Calculated properties

formula; symmetry; case; functional; me* [m₀]
ScSbSe2Te; R3m; -; PBE+D3(BJ); 1.37
CsH2SbO4; P21; -2.25% isotropic strain within the (001) plane; mBJ; 1.02